PBEsol ΔSCF on r2SCAN+rVV10 geometries predicts that a surface O atom (bonded to Si, and to Ga of the adsorbate; 0.9 Å below the adsorbate-free surface's top heavy atom) beside reacted GaMe3 (split into C2H6Ga (on O) and CH3 (on Si)) on dried amorphous SiO2, with strained, exposed Si and 1.4 free OH per nm² (coverage 0.69 per nm²) (remark: its lab check passed, but had no case like this; one small patch, and a learned potential made the glass; the surface is metastable, as it has a lower form; other products may be lower) has a binding energy E<sub>b</sub> of the oxygen 1s level with respect to the vacuum level of the surface without adsorbates (calibrated to one measured line) of 536.70 eV and an O 1s CLS relative to the substrate component of -1.47 eV.